We ran AM05 on rhombohedral KNbO3 in No. 160 (ε_biax = +0.8% in the (11-20) plane) and found that its E_strained − E_unstrained is 1.273 meV per atom and its average of the two in-plane principal stresses (tension taken as positive) is 1.936 GPa.
We ran vdW-DF on Cs2SnHgBr6 in No. 148 (ε_biax = +3.6% in the (0001) plane) and found that its E_strained − E_unstrained is 10.20 meV per atom and its average of the two in-plane principal stresses (tension taken as positive) is 1.175 GPa.
When In3Al2P3Sb2 in R3m (+0.75% shear strain between [11-20] and [0001]) is calculated with DFT-LDA, the E_strained − E_unstrained is 0.124 meV per atom and the stress in shear is 0.203 GPa.
When Li2CdSnBr6 in No. 146 (+1.5% biaxial strain in (10-10), no Poisson relaxation) is calculated with rev-vdW-DF2, the E_strained − E_unstrained is 2.042 meV per atom and the average of the two in-plane principal stresses (tension taken as positive) is 0.762 GPa.
When MoPt2-type WPt2 (-0.75% [100] uniaxial strain) is calculated with EAM (force field), the E_strained − E_unstrained is 0.455 meV per atom and the σ_uniaxial (tensile > 0) is -1.222 GPa.
We ran PET-OMAD-S+D3(BJ) (machine-learned potential) on HgF2 in Pnma (+2% uniaxial strain along [100]) and found that its E_strained − E_unstrained is 0.948 meV per atom and its σ_uniaxial (tensile > 0) is 1.177 GPa.
When rhombohedral BaTiO3 (+1.5% [11-20] uniaxial strain) is calculated with optB86b-vdW, the E_strained − E_unstrained is 1.242 meV per atom and the σ_uniaxial (tensile > 0) is 2.428 GPa.
When tetragonal BaWO4 (-3% biaxial strain in (001), no Poisson relaxation) is calculated with optB88-vdW, the E_strained − E_unstrained is 18.25 meV per atom and the average of the two in-plane principal stresses (tension taken as positive) is -6.275 GPa.